DD-PBE0 on HSE06 geometries predicts that the V<sub>N</sub>–S<sub>N</sub> center in wurtzite AlN (charge +1, spin 1/2, about C1 symmetry, nucleus: Al with 3 N at 1.87 to 1.91 Å, 3.11 Å from the atom with the most spin) (remark: the isotropic part lacks core polarization) has a ²⁷Al isotropic hyperfine coupling constant of 188 MHz and a ²⁷Al dipolar hyperfine coupling b (A<sub>∥</sub> = a<sub>iso</sub> + 2b) of 12.9 MHz.